DFT results

According to r²SCAN+rVV10, Ga$_{15}$In$_{16}$PtSb$_{32}$ in I$\bar{4}$m2, No. 119 has a mean atomic volume of 31.4 Å^3/atom.

At the r2SCAN meta-GGA level, Ag$_{2}$PtSe in Cmcm, No. 63 shows a mean atomic volume of 18.8 Å^3/atom.

At the r2SCAN meta-GGA level, ZrGeSb in P4/nmm shows a mean atomic volume of 21.2 Å^3/atom.

According to r²SCAN+rVV10, RuZrH$_{3}$ in Pm$\bar{3}$m, No. 221 has a mean atomic volume of 8.7 Å^3/atom.